When thermal ALD of Rh on Rh(111) from Rh(acac)(CO)2, then chd (doses: 10 Pa for 2 s then 100 Pa for 10 s, with 5 s purges, acac: acetylacetonate, chd: 1,3-cyclohexadiene) is calculated with a mean-field microkinetic model on optB88-vdW//rev-vdW-DF2 (worse than guessing on published processes) (remark: this model missed its lab check; the model has no sink for the precursor's carbon, so any that stays limits growth; self-limited growth, with solid C favoured), the net Rh loading per cycle at T = 200 °C is 1.0 atoms/nm².
When thermal ALD of RhSi on Si-terminated MnP-type RhSi(011) (axes b < a < c) from [RhCl(PF3)2]2, then SiH3Cl (doses: 10 Pa for 2 s then 100 Pa for 10 s, with 5 s purges) is calculated with a mean-field microkinetic model on r2SCAN+rVV10//rev-vdW-DF2 (worse than guessing on published processes) (remark: this model missed its lab check; growth from the precursor alone may be false; some by-products' volatility is assumed; saturation is unsure, as dense layers rebuild the surface; self-limited growth; the amount may depend on the film's assumed reach), the net Rh loading per cycle at T = 400 °C is 28 atoms/nm² and the net Si loading per cycle at T = 400 °C is 37 atoms/nm².